{"compound": "SnPdTe", "space_group": "Pca21", "method": "DFT (r2SCAN)", "electrons per atom (filled shells, Te 5s)": 1.8, "band centre from the Fermi level (filled shells, Te 5s) [eV]": -11.38, "electrons per atom (filled shells, Te 5p)": 4.2, "band centre from the Fermi level (filled shells, Te 5p) [eV]": -2.98}
{"compound": "FrRhS2O8", "space_group": "P-1", "method": "DFT (r2SCAN)", "electrons per atom (filled shells, Rh 4d)": 7.3, "band centre from the valence band top (filled shells, Rh 4d) [eV]": -2.05, "electrons per atom (filled shells, S 3p)": 1.2, "band centre from the valence band top (filled shells, S 3p) [eV]": -7.41, "electrons per atom (filled shells, O 2p)": 4.9, "band centre from the valence band top (filled shells, O 2p) [eV]": -4.25}
{"compound": "ordered Ge0.5Si0.5O2", "space_group": "P3121", "method": "DFT (r2SCAN)", "electrons per atom (filled shells, Ge 4s)": 0.5, "band centre from the valence band top (filled shells, Ge 4s) [eV]": -7.87, "electrons per atom (filled shells, Ge 4p)": 1.0, "band centre from the valence band top (filled shells, Ge 4p) [eV]": -4.35, "electrons per atom (filled shells, Si 3p)": 0.9, "band centre from the valence band top (filled shells, Si 3p) [eV]": -3.94}
{"compound": "K3RbCs2H6", "space_group": "C2/m", "method": "r²SCAN+rVV10", "electrons per atom (filled shells, Cs 5p)": 6.0, "band centre from the valence band top (filled shells, Cs 5p) [eV]": -8.31, "electrons per atom (filled shells, Rb 4p)": 6.0, "band centre from the valence band top (filled shells, Rb 4p) [eV]": -10.75, "electrons per atom (filled shells, K 3p)": 6.0, "band centre from the valence band top (filled shells, K 3p) [eV]": -13.15}
{"compound": "HfCu3Te4", "space_group": "P-43m", "method": "r²SCAN+rVV10", "electrons per atom (filled shells, Cu 3d)": 9.7, "band centre from the Fermi level (filled shells, Cu 3d) [eV]": -2.38, "electrons per atom (filled shells, Hf 5d)": 3.1, "band centre from the Fermi level (filled shells, Hf 5d) [eV]": -2.36, "electrons per atom (filled shells, Te 5s)": 1.8, "band centre from the Fermi level (filled shells, Te 5s) [eV]": -10.93}
{"compound": "Tl2Mn(H2P2O7)2·2H2O", "space_group": "P-1", "method": "r²SCAN+U", "electrons per atom (filled shells, H 1s)": 0.4, "band centre from the valence band top (filled shells, H 1s) [eV]": -8.44, "electrons per atom (filled shells, P 3p)": 1.1, "band centre from the valence band top (filled shells, P 3p) [eV]": -6.80, "electrons per atom (filled shells, O 2p)": 5.0, "band centre from the valence band top (filled shells, O 2p) [eV]": -4.47}
{"compound": "Fe2Rh9Ir", "space_group": "P4/mmm", "method": "DFT (r2SCAN)", "electrons per atom (filled shells, Fe 3d)": 6.4, "band centre from the Fermi level (filled shells, Fe 3d) [eV]": -3.72, "electrons per atom (filled shells, Rh 4d)": 8.2, "band centre from the Fermi level (filled shells, Rh 4d) [eV]": -3.02, "electrons per atom (filled shells, Ir 5d)": 7.8, "band centre from the Fermi level (filled shells, Ir 5d) [eV]": -3.72}
{"compound": "Al2CuZr6", "space_group": "P-62m", "method": "DFT (r2SCAN)", "electrons per atom (filled shells, Zr 4d)": 3.1, "band centre from the Fermi level (filled shells, Zr 4d) [eV]": -1.38, "electrons per atom (filled shells, Cu 3d)": 9.6, "band centre from the Fermi level (filled shells, Cu 3d) [eV]": -3.92, "electrons per atom (filled shells, Al 3p)": 2.4, "band centre from the Fermi level (filled shells, Al 3p) [eV]": -1.94}